optB88-vdW//rev-vdW-DF2 run on Si(CH₃)(CHCH₂)* fragmentation step giving SiCH₃* + CH₂CH* on an Cu(111) slab (remark: the same calculation in rev-vdW-DF2 missed its lab check; the saddle has no imaginary mode on a rigid slab; the top lies below the separated reactants or products) finished: E_a from the adsorbed reactant = 0.69 eV
LAK run on CsCl-type AuCd, cell and coordinates from the r²SCAN meta-GGA (remark: the lattice has imaginary phonons at 295 K in one or more functionals) finished: average carrier speed at the Fermi level = 16.0 ×10⁵ m/s